Calculated properties

Within HSE06 ΔSCF on r2SCAN geometries, an O atom (neighbours Zn at 1.89 Å (which has 4 O), Zn at 1.93 Å (3 O), Zn at 2.00 Å (4 O), Zn at 2.24 Å (4 O); 2.97 Å from the defect) at an O vacancy holding one H (charge +1; as H on metal; the missing O was bonded to 4 Zn; nearest metals Zn at 1.9 Å, Zn at 1.9 Å, Zn at 2.4 Å, Zn at 3.1 Å and Zn at 3.2 Å) in amorphous In-Zn oxide (In:Zn = 1:2) (remark: not checked against measurements; a learned potential made the glass; without the cell's charged background, about 0.2 eV higher per unit of positive charge) is found to have an E<sub>B</sub>(O 1s) − ⟨E<sub>B</sub>(O 1s, defect-free film)⟩ of 0.02 eV.

Within HSE06 ΔSCF, an O atom (bonded to 3 Al at 1.77 to 1.85 Å; 2.0 Å from the defect's centre; 1.6 Å into the amorphous Al2O3 from the interface) at an O vacancy with added 2 H (charge +2; 3.0 Å into the amorphous Al2O3 from the interface) in a stack of amorphous Al2O3 on amorphous SiO2 (remark: atoms' shifts narrowly missed their lab check; one small model of the interface) is found to have an E<sub>B</sub>(O 1s, with defect) − E<sub>B</sub>(O 1s, same atom without defect) of 2.11 eV.

An O atom (neighbours Ga at 1.81 Å (which has 4 O), Ga at 1.87 Å (4 O), In at 2.20 Å (6 O)) in a-InGaO (In:Ga = 1:2) (defect-free, quenched sample 6) was studied in LAK ΔSCF on r2SCAN geometries (remark: not checked against measurements; a learned potential made the glass), where its E<sub>B</sub>(O 1s) − ⟨E<sub>B</sub>(O 1s, defect-free film)⟩ equals 0.17 eV.

Within LAK ΔSCF on r2SCAN geometries, an O atom (neighbours In at 2.10 Å (which has 4 O), In at 2.11 Å (5 O), In at 2.11 Å (5 O); 2.68 Å from the defect) at an O vacancy holding one H (charge -1; as H on metal; the missing O was bonded to 4 In; nearest metals In at 1.8 Å, In at 2.1 Å, In at 2.5 Å, In at 2.5 Å and Ga at 3.4 Å) in amorphous indium gallium zinc oxide with an atomic ratio of In:Ga:Zn = 4:1:1 (remark: not checked against measurements; a learned potential made the glass; it may ionize in a larger cell; metals trap two of the electrons, and in HSE06 such forms are almost never as stable as charge +1; without the cell's charged background, about 0.2 eV higher per unit of positive charge) is found to have an E<sub>B</sub>(O 1s) − ⟨E<sub>B</sub>(O 1s, defect-free film)⟩ of -0.39 eV.

Within r2SCAN ΔSCF, an O atom (neighbours Ga at 1.83 Å (which has 5 O), Zn at 1.92 Å (4 O), Zn at 1.93 Å (3 O); 2.93 Å from the defect) at an O vacancy (charge 0; the missing O was bonded to 1 Ga and 3 Zn; nearest metals Zn at 1.4 Å, Zn at 1.8 Å, Zn at 1.8 Å, Ga at 3.2 Å and Zn at 3.2 Å) in a-GaZnO (Ga:Zn = 1:2) (remark: not checked against measurements; a learned potential made the glass; includes a lasting rearrangement of the glass) is found to have an E<sub>B</sub>(O 1s) − ⟨E<sub>B</sub>(O 1s, defect-free film)⟩ of 0.02 eV.

Within HSE06 ΔSCF on r2SCAN+rVV10 geometries, an O atom (in C6H18N3O3Ti; bonded to O and C, and to Ti of the surface) of the adsorbed product of the step O-Ti(NMe2)3* + O3 → O-Ti(NMe2)2(NMeCH2-OOOH)* (earlier: Ti(NMe2)4 binds at O-H and loses NMe2 as HNMe2) on anatase TiO<sub>2</sub>(001) hydroxylated to 4.7 terminal OH groups/nm² (coverage 0.78 per nm²) (remark: not checked against measurements; the real surface's full reconstruction is left out; the product may have lower forms; less sure, as electrons probably drifted into a level that the hole pulls down) is found to have a BE(O 1s) − BE(O 1s, O bonded to O in O<sub>3</sub> gas) of -2.89 eV.

Within LAK ΔSCF on r2SCAN geometries, an O atom (neighbours Ga at 1.86 Å (which has 4 O), Ga at 1.88 Å (4 O), Zn at 1.90 Å (4 O)) in amorphous indium gallium zinc oxide with an atomic ratio of In:Ga:Zn = 1:3:6 (defect-free, quenched sample 5) (remark: not checked against measurements; a learned potential made the glass) is found to have an E<sub>B</sub>(O 1s) − ⟨E<sub>B</sub>(O 1s, defect-free film)⟩ of 0.68 eV.

Within r2SCAN ΔSCF on HSE06 geometries, an O atom (bonded to 1 Si at 1.60 Å and 1 Hf at 1.97 Å with an angle of 128°; 2.3 Å from the defect's centre; at the SiO2/HfO2 interface nearest the channel's upper face) at an O vacancy (charge 0; 0.1 Å into the amorphous SiO2 from the SiO2/HfO2 interface nearest the channel's upper face) in a stack of HfO<sub>2</sub>/SiO<sub>2</sub>/Si(001) (remark: atoms' shifts narrowly missed their lab check; one small model of the interface; a final state kept from drawing electrons into an empty level) is found to have an E<sub>B</sub>(O 1s, with defect) − E<sub>B</sub>(O 1s, same atom without defect) of -0.31 eV.

Within PBEsol ΔSCF on r2SCAN+rVV10 geometries, an O atom (bonded to C) of intact adsorbed CO on fully NH-covered TiN(111), with NH on the N sites that continue the bulk lattice (coverage 1.08 per nm²) (remark: not checked against measurements; an idealized termination; a bond of the surface opens; the hole is probably overscreened in this small cell) is found to have an O 1s binding energy shift relative to O bonded to C in gas-phase CO (work function of the adsorbate-free surface added) of -6.55 eV.

Within r2SCAN ΔSCF on r2SCAN+rVV10 geometries, an O atom (in C9H17N2O3Ti; bonded to O and C; accepting an H bond from O) of the adsorbed product of the step O-Ti(C5H5)(NMe2)2* + O3 → O-Ti(NMe2)2(C5H5O3)* (earlier: TiCp(NMe2)3 binds at O-H and loses NMe2 as HNMe2) on α-cristobalite SiO<sub>2</sub>(101) slab with single (Q3) silanols at a coverage of 4.9 nm⁻² (coverage 0.61 per nm²) (remark: not checked against measurements; the product may have lower forms; less sure, as electrons probably drifted into a level that the hole pulls down) is found to have a BE(O 1s) − BE(O 1s, O bonded to O in O<sub>3</sub> gas) of -2.19 eV and an O 1s final-state shift with respect to O bound to O in gas-phase O<sub>3</sub> of -1.87 eV.

Within HSE06 ΔSCF on r2SCAN geometries, the O atom (of those within 4 Å) whose 1s level changes most at an O vacancy (charge 0) in amorphous In-Ga-Zn oxide (In:Ga:Zn = 2:1:2) (remark: not checked against measurements; a learned potential made the glass; some sites may ionize in a larger cell; some sites include a lasting rearrangement of the glass) is found to have a mean O 1s core-level binding-energy shift over 27 sites (relative to the O mean in the defect-free film) of -0.01 eV, a shift in O 1s core-electron binding energy (ΔCEBE) from the O average of the film without defects, minimum of 27 sites of -0.53 eV, an O 1s BE shift vs. the defect-free film's O mean (highest of 27 sites) of 0.50 eV, a 1-standard-deviation spread of the O 1s XPS chemical shift over 27 sites of 0.27 eV and a site-averaged O 1s CLS in 2 In + 1 Ga + 1 Zn coordination (5 sites, site BE minus mean O BE in the defect-free film) of 0.04 eV.

Within HSE06 ΔSCF on r2SCAN geometries, an O atom (of a hydroxyl; neighbours Zn at 2.03 Å (which has 4 O), Zn at 2.11 Å (3 O), Zn at 2.16 Å (4 O); H at 0.969 Å; 0.97 Å from the defect) at interstitial H (charge -1; as a hydroxyl; nearest metals Zn at 2.4 Å, Zn at 2.4 Å, Zn at 2.7 Å, Zn at 2.8 Å and Zn at 2.9 Å) in a-InZnO (In:Zn = 1:3) (remark: a learned potential made the glass; it may ionize in a larger cell; metals trap two of the electrons, and in HSE06 such forms are almost never as stable as charge +1; includes a lasting rearrangement of the glass; without the cell's charged background, about 0.2 eV higher per unit of positive charge) is found to have an E<sub>B</sub>(O 1s) − ⟨E<sub>B</sub>(O 1s, defect-free film)⟩ of 1.46 eV.

Within r2SCAN ΔSCF on HSE06 geometries, an O atom (bonded to 3 Hf at 2.04 to 2.13 Å; 2.7 Å from the defect's centre; 1.7 Å into the amorphous HfO2 from the interface) at an O vacancy with added H (charge +3; 2.7 Å into the amorphous HfO2 from the interface) in a stack of amorphous HfO2 on amorphous InGaZnO4 (remark: atoms' shifts narrowly missed their lab check; one small model of the interface; includes a wider rearrangement of the stack; atoms move off their sites; the passivant doesn't stay bonded at the defect) is found to have an O 1s binding energy shift relative to the average inside the defect-free amorphous HfO<sub>2</sub> of 0.87 eV.

The Si<sub>Hf</sub>–Li<sub>i</sub> center in monoclinic HfO<sub>2</sub> (space group P2<sub>1</sub>/c) (charge +1, atom: O with 1 Si at 1.80 Å, 1 Li at 1.99 Å and 2 Hf at 2.30 to 2.34 Å, 1.8 Å from the defect) was studied in PBEsol ΔSCF on r2SCAN geometries (remark: such values missed their lab check), where its O 1s XPS chemical shift vs. the equivalent site in the defect-free crystal equals 0.50 eV and its O 1s BE shift referenced to the mean over O sites in the pristine host equals 0.26 eV.

The O<sub>P</sub>–O<sub>P</sub> center in zinc blende GaP (space group F-43m) (charge -2, atom: O with 3 Ga at 1.88 to 2.01 Å, part of the defect) was studied in r2SCAN ΔSCF (remark: such values missed their lab check; one k-point can split like atoms by about 0.3 eV), where its ΔE<sub>B</sub>(O 1s) relative to O_P (q = +1) equals -2.08 eV, its initial-state contribution to the O 1s core-level shift relative to substitutional O on the P site in charge state +1 equals -2.21 eV and its final-state screening term in ΔE<sub>B</sub>(O 1s) relative to O_P(q = +1) equals 0.13 eV.

An O atom (in C9H21O3Ti; bonded to C and Ti, and to Mo of the surface) of reacted Ti(OiPr)4 (split into C9H21O3Ti (on Mo and O) and C3H7O (on Mo)) on (110) surface of molybdenum with a 2×1 superstructure of oxygen in threefold hollows at half-monolayer coverage (coverage 0.55 per nm²) was studied in PBEsol ΔSCF on r2SCAN+rVV10 geometries (remark: not checked against measurements; other products may be lower), where its core-level O 1s binding-energy shift (relative to O bonded to C and Ti in gaseous Ti(OiPr)4, after adding the adsorbate-free surface's work function) equals 0.06 eV.

An O atom (neighbours Zn at 1.85 Å (which has 4 O), Zn at 1.95 Å (4 O), In at 2.15 Å (5 O); 2.55 Å from the defect) at interstitial H (charge -1; as H on metal; nearest metals Zn at 1.6 Å, In at 1.9 Å, In at 2.3 Å, Zn at 3.0 Å and Zn at 3.5 Å) in amorphous indium gallium zinc oxide with an atomic ratio of In:Ga:Zn = 3:1:1 was studied in r2SCAN ΔSCF (remark: not checked against measurements; a learned potential made the glass; usually not the lowest form at this charge; without the cell's charged background, about 0.2 eV higher per unit of positive charge), where its E<sub>B</sub>(O 1s) − ⟨E<sub>B</sub>(O 1s, defect-free film)⟩ equals -1.12 eV.

An O atom (of a hydroxyl; neighbours Ga at 1.91 Å (which has 4 O), Ga at 1.93 Å (4 O); H at 0.980 Å; 0.98 Å from the defect) at interstitial H (charge -1; as a hydroxyl; nearest metals Ga at 2.4 Å, Ga at 2.4 Å, Zn at 2.6 Å, Ga at 3.2 Å and Ga at 3.3 Å) in amorphous phase of InGaZnO<sub>4</sub> (3 K/ps quench) was studied in HSE06 ΔSCF on r2SCAN geometries (remark: a learned potential made the glass; it may ionize in a larger cell; metals trap two of the electrons, and in HSE06 such forms are almost never as stable as charge +1; without the cell's charged background, about 0.2 eV higher per unit of positive charge), where its E<sub>B</sub>(O 1s) − ⟨E<sub>B</sub>(O 1s, defect-free film)⟩ equals 2.02 eV.

An O atom (bonded to 2 Si at 1.64 to 1.66 Å with an angle of 144°; 3.7 Å from the defect's centre; 0.4 Å into the Si from the interface) at a Si dangling bond (backed by three Si, a model of the Pb1 centre) with added S (charge +1; at the interface) in a stack of SiO<sub>2</sub> on (001)-oriented Si was studied in PBEsol ΔSCF on HSE06 geometries (remark: atoms' shifts narrowly missed their lab check; one small model of the interface), where its E<sub>B</sub>(O 1s, with defect) − E<sub>B</sub>(O 1s, same atom without defect) equals 0.27 eV, its initial-state component of the O 1s CLS vs. the same atom in the defect-free cell equals 0.48 eV and its final-state (screening) contribution to the O 1s binding energy shift relative to the same atom in the defect-free structure equals -0.21 eV.

An O atom (in C2H6GaO3; bonded to 2 O; accepting an H bond from O) of the adsorbed product of the step O-GaMe2* + O3 → O-GaMe(OOOMe)* (earlier: GaMe3 binds at O-H and loses Me as CH4) on OH-terminated β-Ga<sub>2</sub>O<sub>3</sub>(010) with 5.8 terminal and 5.8 bridging hydroxyls per nm² (coverage 0.73 per nm²) was studied in PBEsol ΔSCF on r2SCAN+rVV10 geometries (remark: not checked against measurements; the product may have lower forms; less sure, as electrons probably drifted into a level that the hole pulls down), where its core-level O 1s binding-energy shift relative to O bonded to 2 O in gaseous O<sub>3</sub> equals -7.51 eV.

Within r2SCAN ΔSCF, the Al<sub>Zr</sub>–La<sub>Hf</sub> center in ordered Hf<sub>0.5</sub>Zr<sub>0.5</sub>O<sub>2</sub> (space group Pc) (polar orthorhombic phase, Hf and Zr in alternate (001) planes, charge -2, atom: O with 1 Al at 1.81 Å, 1 Zr at 2.06 Å and 1 La at 2.41 Å, 1.8 Å from the defect) (remark: such values missed their lab check) is found to have an O 1s XPS chemical shift vs. the equivalent site in the defect-free crystal of -0.66 eV, an O 1s BE shift referenced to the mean over O sites in the pristine host of -0.88 eV, an initial-state contribution to the O 1s core-level shift relative to the same site in the perfect crystal of -0.81 eV and a final-state contribution to the O 1s core-level shift relative to the same site in the perfect crystal of 0.15 eV.

An O atom (bonded to 2 Si at 1.61 to 1.62 Å with an angle of 132°; 2.2 Å from the defect's centre; 5.7 Å into the amorphous SiO2 from the other interface) at an O vacancy (charge 0; 5.8 Å into the amorphous SiO2 from the interface) in a stack of o-Hf<sub>0.5</sub>Zr<sub>0.5</sub>O<sub>2</sub>(100)/a-SiO<sub>2</sub> heterostructure was studied in r2SCAN ΔSCF on HSE06 geometries (remark: atoms' shifts narrowly missed their lab check; one small model of the interface; the alloy is an ordered stand-in; includes this model's interface dipole), where its chemical shift of the O 1s line relative to its mean in defect-free orthorhombic Hf<sub>0.5</sub>Zr<sub>0.5</sub>O<sub>2</sub> equals 1.66 eV.

An O atom (bonded to 4 Hf at 2.09 to 2.21 Å; 2.6 Å from the defect's centre; 4.0 Å into the monoclinic HfO2(010) from the electrode's outer plane) at interstitial O (1.5 Å outside the electrode's outer plane) in a stack of Mo(110)-electrode/monoclinic HfO<sub>2</sub>(010)/Mo(110)-electrode structure was studied in LAK ΔSCF on r2SCAN geometries (remark: atoms' shifts narrowly missed their lab check; one small model of the interface; the shift's zero is unsure by a few tenths of an eV), where its ΔE<sub>B</sub>(O 1s) with respect to the mean E<sub>B</sub> 3 to 5.5 Å from the metal in monoclinic HfO<sub>2</sub>(010) without the defect equals 0.49 eV.

Within r2SCAN ΔSCF on HSE06 geometries, an O atom (bonded to 2 Si at 1.62 Å with an angle of 148°; 3.3 Å from the defect's centre; 2.5 Å into the amorphous SiO2 from the Si0.75Ge0.25/SiO2 interface at the channel's upper face) at a Si dangling bond (backed by one Ge, one O and one Si) with added NH2 (charge 0; 0.3 Å into the amorphous SiO2 from the Si0.75Ge0.25/SiO2 interface at the channel's upper face) in a stack of HfO<sub>2</sub>/SiO<sub>2</sub> bilayer on (001)-oriented Si<sub>0.75</sub>Ge<sub>0.25</sub> epitaxially strained to the Si lattice (remark: atoms' shifts narrowly missed their lab check; one small model of the interface; the alloy is an ordered stand-in) is found to have a ΔE<sub>B</sub>(O 1s) relative to the average inside the defect-free amorphous SiO<sub>2</sub> on the upper channel surface of 0.09 eV.

An O atom (bonded to 1 H at 1.00 Å, 1 C at 1.52 Å and 1 Si at 1.84 Å; bonded to the added H; 1.1 Å into the amorphous SiO2 from the interface) at interstitial H (charge +1; 1.3 Å into the amorphous SiO2 from the interface) in a stack of SiO2 on 4H-SiC(1-100) was studied in r2SCAN ΔSCF on HSE06 geometries (remark: atoms' shifts narrowly missed their lab check; one small model of the interface), where its O 1s binding energy shift relative to the average inside the defect-free amorphous SiO<sub>2</sub> equals 2.67 eV.

Within LAK ΔSCF on r2SCAN geometries, an O atom (neighbours In at 2.07 Å (which has 5 O), In at 2.13 Å (6 O), In at 2.14 Å (5 O)) in a-InGaO (In:Ga = 3:1) (defect-free, quenched sample 8) (remark: not checked against measurements; a learned potential made the glass) is found to have an E<sub>B</sub>(O 1s) − ⟨E<sub>B</sub>(O 1s, defect-free film)⟩ of -0.22 eV.

An O atom (neighbours Ga at 1.85 Å (which has 4 O), Ga at 1.86 Å (4 O), In at 2.18 Å (6 O)) in amorphous In-Ga oxide (In:Ga = 1:5) (defect-free, quenched sample 6) was studied in HSE06 ΔSCF on r2SCAN geometries (remark: not checked against measurements; a learned potential made the glass), where its E<sub>B</sub>(O 1s) − ⟨E<sub>B</sub>(O 1s, defect-free film)⟩ equals -0.36 eV.

An O atom (bonded to 2 Si at 1.64 to 1.66 Å with an angle of 161°; 2.6 Å from the defect's centre; 2.9 Å into the amorphous SiO2 from the interface) at an O vacancy (charge 0; 2.2 Å into the amorphous SiO2 from the interface) in a stack of SiO<sub>2</sub>/Si<sub>0.75</sub>Ge<sub>0.25</sub>(001) system with the in-plane lattice parameter fixed to that of Si was studied in r2SCAN ΔSCF on HSE06 geometries (remark: atoms' shifts narrowly missed their lab check; one small model of the interface; the alloy is an ordered stand-in), where its E<sub>B</sub>(O 1s, with defect) − E<sub>B</sub>(O 1s, same atom without defect) equals -0.32 eV.

The Nb<sub>Zr</sub>–O<sub>i</sub> center in baddeleyite (ZrO<sub>2</sub>) (charge -1, atom: O with 1 Nb at 2.01 Å, 2 Zr at 2.18 to 2.25 Å and 5 O at 2.30 to 2.59 Å, part of the defect) was studied in r2SCAN ΔSCF (remark: such values missed their lab check), where its O 1s BE shift referenced to the mean over O sites in the pristine host equals -0.84 eV, its initial-state component of the O 1s XPS chemical shift, referenced to the mean of all oxygen sites in the defect-free crystal equals -0.50 eV and its final-state relaxation contribution to the O 1s BE shift from the perfect-lattice O site average equals -0.34 eV.

An O atom (neighbours In at 2.05 Å (which has 6 O), In at 2.14 Å (6 O), In at 2.24 Å (7 O), In at 2.57 Å (6 O)) in amorphous In2O3 (defect-free, quenched sample 6) was studied in LAK ΔSCF on r2SCAN geometries (remark: not checked against measurements; a learned potential made the glass), where its E<sub>B</sub>(O 1s) − ⟨E<sub>B</sub>(O 1s, defect-free film)⟩ equals -0.46 eV.

An O atom (bonded to C; O-C 1.14 Å; one of 2 alike) of intact adsorbed Mo(CO)6 on clean MgO(100) surface (coverage 0.71 per nm²) was studied in r2SCAN ΔSCF on r2SCAN+rVV10 geometries (remark: not checked against measurements; a bond of the surface opens), where its core-level O 1s binding-energy shift relative to O bonded to C in gaseous hexacarbonylmolybdenum equals -1.81 eV, its initial-state part of the O 1s shift (relative to O bonded to C in gaseous hexacarbonylmolybdenum) equals -1.00 eV and its final-state (screening) part of the O 1s shift (relative to O bonded to C in gaseous hexacarbonylmolybdenum) equals -0.81 eV.

Within LAK ΔSCF on r2SCAN geometries, an O atom (of a hydroxyl; neighbours Zn at 1.92 Å (which has 3 O), Zn at 2.06 Å (4 O), Ga at 2.22 Å (6 O); H at 0.968 Å; 0.97 Å from the defect) at an O vacancy holding two H (charge +2; as one H on metal and a hydroxyl; the missing O was bonded to 1 In, 1 Ga and 2 Zn; nearest metals Zn at 1.9 Å, Zn at 2.0 Å, Ga at 2.2 Å, In at 2.4 Å and Ga at 3.5 Å) in amorphous In-Ga-Zn oxide (In:Ga:Zn = 1:4:1) (remark: a learned potential made the glass; the structure isn't a minimum in HSE06; without the cell's charged background, about 0.2 eV higher per unit of positive charge) is found to have an E<sub>B</sub>(O 1s) − ⟨E<sub>B</sub>(O 1s, defect-free film)⟩ of 1.65 eV.